tetragonal Ba$_{2}$Pb$_{2}$As$_{2}$O in I4/mmm by PBEsol => V/N 28 Å³/atom